Within DFT-PBEsol, orthorhombic ordered Ge0.75Si0.25O2 (Cmmm) is found to have a density of 5.74 g/cm³ and an energy above competing phases of 32 meV/atom.

When ZnS (P63mc) is measured, the density is 4.09 g/cm³ (wurtzite 2H, X-ray density). When ZnS (phase not stated) is measured, the cohesive energy is 3.18 eV per atom (bulk 3D crystal). Within r2SCAN+rVV10, wurtzite ZnS (P63mc) is found to have a density of 4.18 g/cm³, an energy above competing phases of -568 meV/atom and a cohesive energy of 3.34 eV/atom.

monoclinic CaHf2O5 (P21/c) was studied in DFT (r2SCAN), where its density equals 8.96 g/cm³, its energy above competing phases equals 56 meV/atom and its cohesive energy equals 7.28 eV/atom.

Within r2SCAN+rVV10, LiMgTaO3 (Cm) is found to have a density of 7.60 g/cm³, a cohesive energy of 5.90 eV/atom and a states at Fermi level of 0.164 per eV per atom.

Experiment gives Sb2Te3 (R-3m) a cohesive energy of 2.53 eV per atom (heats of formation). Experiment gives Sb2Te3 (rhombohedral, R-3m) a density of 6.5 g/cm³. orthorhombic Sb2Te3 (Pnma) was studied in r2SCAN+rVV10, where its density equals 6.23 g/cm³, its cohesive energy equals 2.56 eV/atom and its states at Fermi level equals 0.18 per eV per atom.

Experimentally, Al2O3 (hexagonal, R-3c) has a density of 4 g/cm³. Experimentally, Al2O3 (phase not stated) has a cohesive energy of 6.386 eV per atom (heats of formation). trigonal Al2O3 (P-3m1) was studied in DFT (r2SCAN), where its density equals 3.34 g/cm³, its energy above competing phases equals 60 meV/atom and its cohesive energy equals 6.39 eV/atom.

Within DFT (r2SCAN), KNaTlBi (P4/nmm) is found to have a density of 6.08 g/cm³ and a cohesive energy of 1.98 eV/atom.

orthorhombic Na2CaTa2Nb2O8 (Amm2) was studied in DFT (r2SCAN), where its density equals 7.25 g/cm³, its energy above competing phases equals 55 meV/atom and its cohesive energy equals 6.33 eV/atom.

Within r2SCAN+rVV10, orthorhombic LaO(O2) (Cmcm) is found to have a density of 5.86 g/cm³, an energy above competing phases of 43 meV/atom and a cohesive energy of 5.57 eV/atom.

Within r2SCAN+rVV10, LiAgCl2 (R-3m) is found to have a density of 4.11 g/cm³, an energy above competing phases of 23 meV/atom and a cohesive energy of 3.23 eV/atom.

half-Heusler ZrCoSb was studied in DFT (r2SCAN), where its density equals 8.09 g/cm³, its energy above competing phases equals -222 meV/atom and its cohesive energy equals 5.09 eV/atom.

Within r2SCAN+U, orthorhombic Cs2NiO3 (Cmcm) is found to have a density of 4.64 g/cm³ and an energy above competing phases of 99 meV/atom.